Computed values

[HISS] cubic Al₄PN₃ [No. 221]: transverse speed of sound in a polycrystal = 6.905 km/s, elastic Debye temperature = 1046 K
[PET-MAD-S 1.6 (machine-learned potential)] monoclinic AlInGaBSb₄ [No. 6]: transverse speed of sound in a polycrystal = 2.447 km/s, elastic Debye temperature = 268.7 K
[SevenNet-0 (machine-learned potential)] monoclinic Cu₂ZnIn₂Se₄S [No. 8]: transverse speed of sound in a polycrystal = 1.790 km/s, elastic Debye temperature = 206.8 K
[PET-OMAD-S (machine-learned potential)] tetragonal BaCaMo₂O₈ [No. 82]: transverse speed of sound in a polycrystal = 2.470 km/s, elastic Debye temperature = 336.6 K
[DFT (PBEsol)] InGa2Al2N5 [R3m]: transverse speed of sound in a polycrystal = 4.152 km/s, elastic Debye temperature = 605.2 K
[DFT (PBEsol)] monoclinic Ca₂CdC₃N₆ [No. 12] (remark: doubtful: it relaxed to a cell whose proportions differ from the given one's by over 8%): transverse speed of sound in a polycrystal = 2.546 km/s, elastic Debye temperature = 356.4 K
[DFT (PBEsol)] monoclinic Cs₅RbAu₄I₂ [No. 12]: transverse speed of sound in a polycrystal = 0.925 km/s, elastic Debye temperature = 84.83 K
[PET-OMAD-S (machine-learned potential)] cubic Pt₄Al₇Sn [No. 215]: transverse speed of sound in a polycrystal = 2.087 km/s, elastic Debye temperature = 268.8 K